the reaction chd* → cyclo[CH2CHCHCHCHCH]* + H* on Mo(110) precovered with 3.6 N(CH3)2 per nm², 1.12 nm² cell, chd: 1,3-cyclohexadiene
functional: r2SCAN+rVV10//rev-vdW-DF2
remark: the same calculation in rev-vdW-DF2 missed its lab check on clean surfaces' barriers; the layer rearranges into a higher form than its reference, and a lower one may exist; any barrier to entering the layer is left out
apparent activation energy relative to the gas-phase reactant: -1.25 eV

bare Ta(110) surface, C atom (in C2H5Zn; bonded to 2 H, C and Zn) of reacted ZnEt2 (split into C2H5Zn (on Ta) and C2H5 (on Ta)), adsorbed at a surface density of 0.81 × 10¹⁴ per cm²
functional: PBEsol ΔSCF on r2SCAN+rVV10 geometries
remark: not checked against measurements; other products may be lower; a charge-transfer final state, so the main line may lie higher
core-level C 1s binding-energy shift (relative to C bonded to 2 H, C and Zn in gaseous ZnEt2, after adding the adsorbate-free surface's work function): -1.46 eV

bare Co(0001) surface, C atom (in C2H5N; bonded to 3 H and N) of the adsorbed product of the step NMe2* → MeN=CH2* + H* (earlier: NMe2 is adsorbed alone), adsorbed at a surface density of 1.19 × 10¹⁴ per cm²
functional: PBEsol ΔSCF on r2SCAN+rVV10 geometries
remark: its lab check passed, but had no case like this; the product may have lower forms
C 1s core-level binding energy relative to E$_{F}$ (calibrated against one experimental peak): 285.37 eV

InGaZnO4 (P2/m), W on In's site next to Zn on Ga's site, with its cations ordered, on the In site with 6 O neighbours at a mean 2.19 Å, net spin 1 μB at charge +1 and 2 μB at charge 0, in a metastable form at charge +1
functional: HISS
remark: from an extrapolated curve; such barriers missed their lab check, and real ones can be far lower
classical barrier for hole capture at charge state 0 (configuration-coordinate diagram): 1.60 eV

interstitial C near the interface of nitrided SiO2 on the polar faces of 4H-SiC, 0.6 Å into the amorphous SiO2 from interface 2, the C face, (000-1), of 4H-SiC against nitrided SiO2, bonded to 2 C at charge +2, bonded to 1 C + 3 Si at charge -2
functional: r2SCAN meta-GGA
remark: one site in one model; one charge is only metastable; includes a wider rearrangement of the stack; the defect moves or rebonds away from this site; not converged with the cell's size; its depth differs with its charge; the same calculation in HSE06 missed its lab check
+2/+1 CTL referenced to the 4H-SiC VBM: -1.69 eV

monoclinic ZrO$_{2}$ (P21/c) alloyed with Ga and V at 3.12% and 3.12% of the metal sites, respectively, fully relaxed, single Zr$_{30}$GaVO$_{64}$ SQS
functional: DFT (PBEsol)
remark: not checked against measurements
total energy relative to the ferroelectric orthorhombic phase (Pca21): -47.4 meV per formula unit

gallium(III) arsenide, $\mathrm{Na_{Ga}}$, μ$_{tot}$(q = -1) = 1 μB, μ$_{tot}$(q = -2) = 0 μB
functional: HSE06 hybrid DFT
remark: such values missed their lab check
effective phonon energy ħΩ in charge state -1, along the -1/-2 configuration coordinate: 10 meV
energy released on relaxing charge state -2 from the equilibrium geometry of charge state -1 to its own: 0.25 eV
mean number of phonons emitted (Huang–Rhys factor) on relaxing in charge state -2 from the charge -1 geometry: 24
effective phonon energy ħΩ in charge state -2, along the -1/-2 configuration coordinate: 10 meV
0 K emission peak width (FWHM) for capture of a CBM electron by the -1 charge state: 0.10 eV

Rh(100) with adsorbed SiHCl$_{3}$
functional: detailed balance with unit sticking on rev-vdW-DF2
remark: this method missed its lab check on binding energies; some starts fell apart, so it may be short-lived
log10 k$_{des}$ (s⁻¹) at 200 °C: 10.0
log10 k$_{des}$ (s⁻¹) at 300 °C: 10.9
log10 k$_{des}$ (s⁻¹) at 400 °C: 11.6

aminated monoclinic HfO2(001), with 3.8 bridging NH2 and 3.8 bridging OH per nm², reaction N-H* + AlMe3 → N-AlMe2* + CH4 (first ligand exchange), 1.06 nm² cell
functional: r2SCAN+rVV10
saddle-point distance R(H···C) of the bond formed in the reaction: 1.26 Å
saddle-point distance R(Al···N) of the bond formed in the reaction: 2.99 Å
TS bond length of the scissile N-H bond: 1.53 Å
TS bond length of the scissile Al-C bond: 2.23 Å
lower bound on the imaginary barrier frequency ω‡: 690 cm⁻¹

solid Lu(hmds)(C5Me5)2, molecular crystal, space group P-3, 6 formula units per primitive cell, hypothetical packing copied from the La analogue
functional: rev-vdW-DF2
density ρ: 1.482 g/cm³
lattice constant a: 17.276 Å
lattice constant c: 15.762 Å

amorphous In-Ga-O with In:Ga = 3:1, O atom (bonded to 1 In and 3 Ga; 2.74 Å from the defect) at an O vacancy holding one H (charge -1; as H on metal; the missing O was bonded to 3 In and 1 Ga; nearest metals In at 1.9 Å, In at 2.0 Å, Ga at 2.1 Å, In at 2.7 Å and Ga at 3.7 Å)
functional: r2SCAN meta-GGA
remark: such values missed their lab check; a learned potential made the glass; it may ionize in a larger cell; metals trap two of the electrons, and in HSE06 such forms are almost never as stable as charge +1
¹⁷O quadrupolar coupling constant C_Q: 2.27 MHz
electric field gradient asymmetry parameter: 0.55

germanium, ($\mathrm{S_{Ge}}$ + $\mathrm{O_{i}}$) complex, at the measured lattice, charge +1, spin 1/2, about C1 symmetry, nucleus: Ge with 4 Ge at 2.44 to 2.45 Å, 3.92 Å from the atom with the most spin
functional: DD-PBE0 on HSE06 geometries
remark: the isotropic part lacks core polarization
isotropic component of the germanium-73 hyperfine tensor: -23.3 MHz
anisotropic ⁷³Ge hyperfine coupling constant b (A∥ = a + 2b): -1.27 MHz

c-boron nitride, ($\mathrm{C_{N}}$ + $\mathrm{O_{N}}$) complex, charge +1, C1 but nearly Cs symmetry, atom: the defect's O, with 4 B as neighbours
functional: r2SCAN meta-GGA
largest eigenvalue of the on-site force-constant matrix (all other atoms held fixed): 24.2 eV/Å²
second-largest eigenvalue of the single-atom Hessian (all other atoms frozen): 22.8 eV/Å²
on-site force constant along the softest direction (all other atoms fixed): 21.4 eV/Å²

an As dangling bond (backed by three Ga) near the interface of HfO2 on GaAs(110), 1.3 Å into the GaAs from interface 1, the upper (110) face of GaAs against HfO2, total charge +1, reaction: As-H + H on an anion → bare As + H2
functional: r2SCAN meta-GGA
remark: one path at one site in one model; HSE06 and r2SCAN have different tops; not checked against measurements
E$_{a}$ (forward): 1.54 eV

SnO$_{2}$ in the amorphous state, one Ar atom, lowest-energy site in one cell, centered 2.06 Å from the nearest atom of the pristine glass, shortest contact Ar–O 2.70 Å
functional: r2SCAN+rVV10
remark: not checked against measurements; a learned potential made the glass; bonds of the glass change
solution energy E$_{sol}$ (gas-phase reference, negative = bound): 1.86 eV
ΔZPE of dissolution: 0.03 eV

HfO$_{2}$/Si(001) interface, Si dangling bond (backed by two Si and one O) with added NH2 (charge 0; 0.4 Å into the amorphous HfO2 from the interface; nearest its centre are N at 0.3 Å, H at 1.0 Å and H at 1.1 Å) in a stack
functional: PBEsol on HSE06 geometries
remark: atoms' shifts narrowly missed their lab check; one small model of the interface
Si 2p ΔBE due to the defect (initial state, single atom, r = 1.5 Å from the defect centre): 0.13 eV
O 1s ΔBE due to the defect (initial state, single atom, r = 2.7 Å from the defect centre): 0.03 eV
O 1s ΔBE due to the defect (initial state, single atom, r = 3.0 Å from the defect centre): 0.07 eV
Si 2p ΔBE due to the defect (initial state, single atom, r = 3.0 Å from the defect centre): -0.18 eV
Si 2p ΔBE due to the defect (initial state, single atom, r = 3.1 Å from the defect centre): -0.08 eV
initial-state O 1s core-level shift (CLS) in binding energy due to the defect for a single atom at 3.2 Å from its centre (lower in value of 2 inequivalent sites there): -0.09 eV

reaction Ni(EtCp)2* → Ni(cyclo[C(CHCH3)CHCHCHCH])(EtCp)* + H* on Ni/Si-terminated NiSi(111) precovered with 1.3 (EtCp) per nm², slab area 1.54 × 10⁻¹⁴ cm² per cell
functional: harmonic transition-state theory on rev-vdW-DF2
remark: this method missed its lab check on clean surfaces' barriers; any barrier to entering the layer is left out
log₁₀ of the reaction probability per gas-surface collision at 300 °C, without blocking by the layer: 0.0

a-Al$_{2}$O$_{3}$/a-InGa$_{3}$Zn$_{2}$O$_{8}$ stack, In atom (bonded to 6 O at 2.07 to 2.43 Å; bonded to the added O; 5.6 Å into the amorphous InGa3Zn2O8 from the other interface) at interstitial O (charge 0; 6.4 Å into the amorphous InGa3Zn2O8 from the interface) in a stack
functional: PBEsol ΔSCF on HSE06 geometries
remark: atoms' shifts narrowly missed their lab check; one small model of the interface; includes a wider rearrangement of the stack; atoms move off their sites
In 3d chemical shift from the average binding energy in the bulk-like region of the amorphous InGa$_{3}$Zn$_{2}$O$_{8}$ in the absence of the defect: 0.20 eV
initial-state part of ΔE$_{B}$(In 3d) w.r.t. the mean E$_{B}$ of interior sites in amorphous InGa$_{3}$Zn$_{2}$O$_{8}$ with the defect absent: 0.18 eV
final-state term in ΔE$_{B}$(In 3d), taking the interior mean of the defect-free amorphous InGa$_{3}$Zn$_{2}$O$_{8}$ as zero: 0.02 eV

4H-SiC (P63mc), Sc on Si's site next to vanadium (V, which isn't a vacancy) on Si's site, 4H polytype, charge -1, spin 1/2, on the quasi-cubic site of Si and the quasi-cubic site of Si, about C1 symmetry, nucleus: Si with 4 C at 1.83 to 1.90 Å, 3.15 Å from the atom with the most spin
functional: HSE06 hybrid DFT
remark: the isotropic part lacks core polarization
weakest principal silicon-29 hyperfine coupling: -22.7 MHz
middle principal silicon-29 HFC value by magnitude: -23.2 MHz
silicon-29 hyperfine interaction along the principal axis of strongest coupling: -27.0 MHz

zinc(II) selenide, $\mathrm{Ar_{i}}$
functional: r2SCAN meta-GGA
net atomic charge of Ar from Bader analysis, defect charge state +2: -0.04 e
net atomic charge of Ar from Bader analysis, defect charge state 0: -0.12 e

cubic Y2O3 (Ia-3), Si on Y's site next to a vacancy of O, charge +3, on the Y site with 6 O at 2.25 to 2.33 Å, atom: Si with 4 O at 1.67 to 1.69 Å, part of the defect
functional: r2SCAN ΔSCF
remark: such values missed their lab check; the frozen core may make Si's shifts 10 to 20% too large
Si 2p binding energy minus that of silicon substituting for yttrium in charge state +1: 0.48 eV
initial-state contribution to the Si 2p core-level shift relative to substitutional Si on the Y site in charge state +1: 0.45 eV
final-state contribution to the Si 2p core-level shift relative to Si on the Y site in charge state +1: 0.03 eV

gaseous RuH(PhEt)Br, PhEt: ethylbenzene
functional: ωB97X-D3(BJ)
magnitude of the dipole moment: 6.29 D

zirconium monocarbide (Fm$\bar{3}$m), nickel diffusion via vacancies, substitutional on the Zr site, paired with V_Zr
functional: optB86b-vdW on r2SCAN geometries
remark: the same calculation in r2SCAN missed its lab check; a lower path may be missing
activation energy of diffusion at a fixed vacancy concentration: 1.92 eV

InP (110) surface, bare before adsorption, with 2.7 × 10¹⁴ Cl atoms/cm² adsorbed, periodic surface cell, 1.47 nm² in area
functional: r2SCAN+rVV10
remark: a rebuilt layer, which a real surface needn't reach; from a provisional projection
mean ICOHP of the intact In–P back bonds before modification, for surface In bonded to 1 Cl of the added atoms: -4.62 eV
post-modification mean ICOHP of surviving back bonds to P at surface In bonded to 1 added Cl: -4.60 eV